Q: What does r2SCAN give for SrZnGe (space group P-6m2)?
A: The absolute value of eQV_zz/h at the zinc nucleus is 26.5 MHz, the frequency of the uppermost Zn NQR line is 7.94 MHz, the electric field gradient (EFG) Vzz at germanium nuclei is -1.24 ×10²¹ V/m², the quadrupole asymmetry parameter for germanium is 0.00, the absolute value of eQV_zz/h at the germanium nucleus is 5.89 MHz and the frequency of the uppermost Ge NQR line is 0.981 MHz.